Simulation summary

MnPd2Sb in Pm-3m was studied in PBE, where its net magnetization equals 1.08 μB per atom. In experiments on MnPd2Sb (phase not stated), the saturation moment per atom is 1.1 μB.

Within LDA+U, H4MnO2BrCl in Cm (uniaxial [010] strain of +1.5%) is found to have a net magnetization of 0.56 μB per atom.

Within rev-vdW-DF2, Ge2Y2Te5 in P-3m1 (uniaxial [1-100] strain of -1%) is found to have a calculated minimum direct band gap of 0.924 eV.

CdZnO2 in P3m1 was studied in SevenNet-l3i5 (machine-learned potential), where its average volume per atom equals 14.7 Å^3/atom.

Within PBEsol, ordered HgS0.5Te0.25Se0.25 in P-4m2 (+2.4% biaxial strain parallel to (110)) is found to have an average volume per atom of 28.8 Å^3/atom.

Within WC, CdAuSb in P4/nmm is found to have an electronic DOS g(E_F) of 0.283 states/eV per atom.

Within RPBE, B2 RuAl in Pm-3m (pressurized to 7.5 GPa) is found to have a mean density of states in a window of roughly ±0.2 eV centred on E_F of 0.786 states/eV per atom and an avg. Fermi velocity v_F of 5.588 10⁵ m/s.

Within PBEsol, ordered CdIn0.5Al1.5O4 in Cm (remark: doubtful) is found to have a directionally averaged hole effective mass (harmonic mean) of 3.237 m_e.